Computed values

## TiWN2 [Pc, No. 7]
r2SCAN results
shear modulus G: 275 GPa
Young's modulus (Y): 655 GPa

## AuIn2Bi [P-3m1, No. 164]
r²SCAN+rVV10 results
shear modulus G: 13 GPa
Young's modulus (Y): 37 GPa